We ran PBEsol+DMFT on rhombohedral Ta₂CoAl₃ in R3̄m, no. 166 (P = 10 GPa) and found that its largest screened d-shell local moment in the paramagnetic phase is 0.212 μ_B, its maximum equal-time d-shell moment is 1.384 μ_B and its quasiparticle mass renormalization is 1.169.

When Ru2CuAl in Pmmm (on the lattice of Pt2CuAl) is calculated with PBEsol+DMFT, the largest screened d-shell local moment in the paramagnetic phase is 0.367 μ_B, the maximum equal-time d-shell moment is 1.559 μ_B and the quasiparticle mass renormalization is 1.385.